Computed values

## Ge (Fd-3m, cubic), ordered alloy with Be on 1 of 16 Ge sites, neutral Ge<sub>15</sub>Be supercell, space group R3m, uniaxial tension along [111], all other stress components relaxed
r²SCAN results
shortest Ge-Be distance (among the unstrained crystal's neighbours, at the highest stress): 2.35 Å
longest Ge-Be distance (among the unstrained crystal's neighbours, at the highest stress): 2.71 Å
shortest Ge-Ge distance (among the unstrained crystal's neighbours, at the highest stress): 2.49 Å
longest Ge-Ge distance (among the unstrained crystal's neighbours, at the highest stress): 2.91 Å